Calculated properties

[DD-RSH-CAM] LiNbO3-type zinc metatitanate (No. 161), ε_[1-100] = +0.8%, uniaxial: theoretical lowest direct band-gap energy E_dir = 5.891 eV; vs measured: unstrained ZnTiO3 (R-3): band gap = 3.06 eV